DFT results

Crystal  Space group  System  Method  Remark  Result
Y-substituted polar orthorhombic Hf0.5Zr0.5O2 with Y on 12.5% of cation sites and 3.12% of the O sites vacant to compensate it  -  (111)-oriented film, ε = 0% (biaxial), one Hf14Zr14Y4O62 special quasirandom structure, monodomain, x1 along the long cell axis, x3 along P referenced to fluorite  r2SCAN meta-GGA  not checked against measurements  elastic constant C11 322 GPa; elastic constant C22 379 GPa; elastic constant C33 383 GPa; elastic constant C23 129 GPa; elastic constant C13 106 GPa; elastic constant C12 135 GPa
HCN on Si/Ti-terminated Ti5Si3(0001)  -  -  RPBE//rev-vdW-DF2  the same calculation in rev-vdW-DF2 missed its lab check; its magnetic state may differ from rev-vdW-DF2's; the program warned about an electronic state  adsorption energy (negative if bound) -3.23 eV; formation energy (against CH4(g), NH3(g) and H2(g)) -0.03 eV
wurtzite BeO with Zn on 8.33% of the cation sites  -  stress-free, one quasi-random Be44Zn4O48 cell  DFT-LDA  not checked against measurements  electromechanical coupling kt² 0.9 %
cubic Ag  Fm-3m, no. 225  free-standing (111) slab, 1.19 nm thick,, 5 monolayers  RPBE on rescaled r2SCAN geometries  -  density of states at the Fermi level 0.300 states/(eV atom)
hexafluorobutadiene adsorbed on bare Ru(0001)  -  molecular adsorption, coverage 0.99 nm⁻²  r2SCAN+rVV10  this method missed its lab check  adsorption energy (negative if bound) -3.10 eV
ionizing collision of an electron with a free IrH2Cl molecule producing IrH2 + Cl⁺ + 2e  -  -  B2GP-PLYP-D3(BJ)//ωB97X-D3(BJ)  not checked against measurements  thermochemical threshold energy at 0 K 16.30 eV
α-quartz SiO2  -  Cr on the Si site (Cr_Si), charge -1, spin 3/2, about C2 symmetry, nucleus: O with 2 Si at 1.61 to 1.62 Å, 3.76 Å from the atom with the most spin, mean of 2 alike  r2SCAN on HSE06 geometries  in a test radical the isotropic part was over 25% off the all-electron value  isotropic ¹⁷O hyperfine coupling a -0.47 MHz; axial ¹⁷O hyperfine coupling b (A∥ = a + 2b) -0.19 MHz
the gas-phase dissociation AlH(OSiMe3)⁺ (rearranged) → Al(OSiMe3)⁺ + H  -  -  ωB97M-V//ωB97X-D3(BJ)  not checked against measurements  dissociation energy at 0 K 3.61 eV